Simulation summary

* the second transition state in the aqueous cleavage of the Si-Si bond of SiF3-Si(SiH3)3 (a cluster model of silicon) by water, 3 further explicit waters, in pure water, associative path; at this point: Si-Si breaks: ωB97M-V/SMD//B3LYP-D4 Si–Si(leaving group) Wiberg bond index 0.22, partial charge on the central Si from IAO population analysis 2.02 e, q_IAO(leaving Si) -0.53 e
* HfO2 (polar orthorhombic, Pca2_1) co-doped with Al on 12.5% and Si on 6.25% of cation sites, with charge-compensating vacancies on 3.12% of the O sublattice, stress-free, one quasi-random Hf26Al4Si2O62 cell: r2SCAN+rVV10 (remark: not checked against measurements; uncertain, as one strain is very soft) Hill-averaged bulk modulus 190 GPa, shear modulus (Voigt–Reuss–Hill average) 80 GPa
* a-In-Ga-O (cation ratio In:Ga = 1:2), In atom (bonded to 6 O; 2.63 Å from the defect) at interstitial H (charge +1; as a hydroxyl; nearest metals Ga at 2.4 Å, Ga at 2.5 Å, In at 2.6 Å, In at 2.9 Å and In at 3.1 Å): HSE06 on r2SCAN geometries (remark: such values missed their lab check, which had only other elements; a learned potential made the glass) QCC C_Q for In-115 220 MHz
* Sb_Se point defect in suspended monolayer InSe: dielectric-dependent range-separated hybrid r2SCAN highest thermodynamically stable charge state 1 e, q_min (stable charge states) -1 e
* Ba-substituted perovskite SrTiO3 (1 Ba on Sr sites per 4 formula units), (001) film clamped to the lattice of SrMoO3, space group Pmm2, pseudocubic axes a ≤ b: PBEsol (remark: not checked against measurements; for one orientation of the dopants; its symmetry isn't settled) unit cell parameter a 3.951 angstrom, unit-cell dimension b 3.951 angstrom, unit cell parameter c 3.887 angstrom, formula-unit volume 60.69 Å3, average bond angle at the anions bridging octahedra 173.6 °
* α-cristobalite SiO2(101) with 4.9 single silanols per nm², etch step (*O)2SiF2 + H2S(g) → (*O)SiF2(SH) + *OH (H2S breaking the Si-O back bond; once the site has reacted with 1 HF), 1.63 nm² cell: r2SCAN+rVV10 (remark: charges from the smooth valence density) sum of the Bader charges of the atoms from the gas phase at the TS 0.05 e, net Bader charge on the atoms originating from the gas, with the products adsorbed 0.01 e
* the reactant complex of the gas-phase abstraction IrH(CO)4 + OH → Ir(CO)4 + H2O, doublet: PW6B95-D3(BJ)//ωB97X-D3(BJ) (remark: not checked against measurements; strong spin-orbit coupling is left out) ΔH(298 K) relative to separated reactants -45.6 kJ/mol
* intact O2 molecule in the interstitial space of amorphous In–Ga–Zn oxide (In/Ga/Zn = 1/1/2), at a site beside a void where it rests at charge 0 as a triplet O2 molecule, with O bonded to no metal, and O bonded to no metal, Fermi level at the conduction band minimum, against O2 gas: HSE06 (relaxed in HSE06) (remark: a learned potential made the glass; not checked against measurements, and a related check on crystals missed; without dispersion; one site in one model) energy required to form the defect in charge state 0 1.30 eV, energy required to form the defect in charge state -1 0.69 eV, energy required to form the defect in charge state -2 0.57 eV